Calculated properties

compound	space group	system	method	remark	result
NbMo3Al2C2	No. 156	neutral aluminum antisite on the molybdenum site (site 3 of 3), 32-atom supercell, elemental reference states	DFT (PBEsol)	-	defect formation energy 1.04 eV
CrMn2Si	No. 123	neutral chromium antisite on the manganese site, periodic cell with 32 atoms	DFT (r2SCAN)	-	average outward breathing displacement of the defect's nearest neighbours 0.003 angstrom; largest displacement magnitude among host-lattice atoms 0.026 angstrom
HgI2	-	substitutional aluminum impurity at the mercury site in a sheet, site fraction 1/8	DFT (LDA)	doubtful	work function 4.94 eV
RbICl	No. 2	substitutional cesium impurity at the rubidium site, site fraction 1/10	BEEF-vdW	doubtful: it includes the strain energy of another functional's geometry	substitution energy -0.07 eV